Nb₂CdBa₃O₉ (P-3c1); hybrid DFT (HSE06); calculated smallest direct band-gap energy Eg,dir 4.51 eV
ThRhSi3 (I4mm); Eliashberg theory (on r²SCAN's linear response, with PBEsol's spin-orbit correction); electron–phonon coupling constant times mean square phonon energy (r2SCAN, including any spin–orbit correction) 270 meV²; electron-phonon-coupling-weighted log-average phonon energy 18.8 meV
MnFe4Ga (P3m1); DFT (r2SCAN); ΔEf 0.0 eV/atom
InSmBa₂Se₅ (Cmc2₁); r²SCAN+rVV10; lattice thermal conductivity along the a axis at 300 K from the Boltzmann transport equation with r2SCAN 2.97 W/mK; κph(300 K) parallel to b from the Peierls–Boltzmann equation at the r²SCAN level 0.89 W/mK; lattice thermal conductivity κL in the c direction at 300 K from the phonon BTE with the r2SCAN functional 1.21 W/mK; MFP below which phonons contribute 50% of κ_lat at 300 K (r²SCAN, BTE) 22.3 nm; Tr(κL)/3 of the isotopically pure material at 300 K (BTE, r2SCAN functional) 1.71 W/mK; four-phonon scattering fraction for heat-carrying modes at 300 K from the Boltzmann transport equation with r2SCAN 6.8 %
P₂Te₃ (P2₁/c); HSE06+D3; magnetic moment 0.0 μB/atom
Sr3InIrO6 (R-3c), (01-12) surface; DFT (r2SCAN); surface energy γ 1.3 J/m2
trirutile Ta₂ZnO₆; Boltzmann equation in r²SCAN; relative coherence contribution to the lattice thermal conductivity at 300 K (r2SCAN) 15.06 %; ratio of maximum to minimum directional lattice thermal conductivity at 300 K from the Boltzmann transport equation with the r2SCAN functional 1.14; lowest principal lattice thermal conductivity at 300 K from the phonon Boltzmann equation with r2SCAN force constants 4.15 W/mK; r2SCAN average phonon linewidth-to-frequency ratio at 300 K 4.2 %; average κL at 300 K (BTE, r2SCAN) 4.53 W/mK
ordered In₀.₅Ga₀.₅O (Ima2), temperature: 300, grain: 20; Boltzmann equation in the hybrid HSE06; average lattice thermal conductivity at 300 K from the Boltzmann transport equation (HSE06) 1.43 W/mK; lattice thermal conductivity along the least conductive direction at 300 K (BTE, HSE06) 1.26 W/mK; highest-to-lowest directional ratio of lattice thermal conductivity κl at 300 K obtained by solving the BTE with HSE06 1.32; mean relative phonon linewidth at 300 K (BTE, HSE06) 7.74 %; wave-like tunneling fraction of κL at 300 K from the Boltzmann transport equation with HSE06 22.28 %; κl,avg (HSE06, T = 300 K, grain size 20 nm) 0.989 W/mK
ilmenite-type MgGeO3 (R-3); hybrid DFT (HSE06); aa component of the lattice thermal conductivity tensor at 300 K (phonon Boltzmann equation, DFT-HSE06) 17.58 W/mK; κph,b (300 K, HSE06 BTE) 17.58 W/mK; c-axis κl at T = 300 K obtained by solving the BTE at the HSE06 level 13.68 W/mK; phonon mean-free-path at a normalised accumulated thermal conductivity of 0.5 at 300 K (Peierls–Boltzmann equation, HSE06) 62.1 nm; average lattice thermal conductivity without isotope scattering at 300 K from the Boltzmann transport equation using HSE06 16.71 W/mK; relative contribution of four-phonon processes to the scattering of heat-carrying modes at 300 K, from the Boltzmann transport equation with HSE06 3.0 %
Ta₂HfC₃(103) slab (Immm); DFT (r2SCAN); work function Φ 3.3 eV
AlCuGeTe₄ (I-4); Boltzmann equation in r²SCAN; off-diagonal share of the lattice thermal conductivity at 300 K from r2SCAN Boltzmann transport 0.77 %; ratio of maximum to minimum directional lattice thermal conductivity at 300 K from the Boltzmann transport equation with the r2SCAN functional 1.03; lowest principal lattice thermal conductivity at 300 K from the phonon Boltzmann equation with r2SCAN force constants 5.15 W/mK; mean relative spectral width of the phonon modes at 300 K from Boltzmann transport theory at the r²SCAN level 1.49 %; lattice thermal conductivity (κxx + κyy + κzz)/3 at 300 K in r2SCAN 5.26 W/mK
Ga₂Mg₃Se₆ (C2), bands: hse06, direction: fastest, kelvin: 300, field: 100, length: 50, alpha: 3.04; ensemble Monte Carlo (on r²SCAN's valleys corrected by HSE06, with an input set by hand) (remark: with an input chosen by hand); electron peak velocity v_peak 1.27 10⁷ cm/s; field strength at which the electron drift velocity rises to 90% of its maximum 61 kV/cm; field E_peak of maximum electron drift velocity 94 kV/cm; relative decrease in electron velocity between the peak-velocity field and twice that field 21 %; electron drift velocity vd at E = 100 kV/cm 1.27 10⁷ cm/s; electron ⟨E⟩ at 100 kV/cm 0.188 eV
BeCu₂SiTe₄ (I-42m); DFT (r2SCAN); density 5.58 g/cc; energy relative to the most stable decomposition products 35 meV/atom; cohesive energy Ec 3.35 eV/atom
Co₅Mn₂SiB₂ (P4/mbm); DFT-PBEsol; mean current spin polarization ⟨P⟩ (e-ph scattering only) 81 %; max. current spin polarization P_max over all directions (e–ph scattering only) 90 %; absolute value of the average spin polarisation of the phonon-limited current 81 %; lowest principal resistivity ρ_min at 300 K (phonon scattering only) 49.17 micro-ohm cm
AlFe₇(321) slab (Im-3m); DFT (r2SCAN); surface energy γ 2.6 J/m2
La₄Ba₃O₉ (R3); hybrid DFT (HSE06) (remark: without LO-TO splitting); top zone-centre optical mode 600 cm⁻¹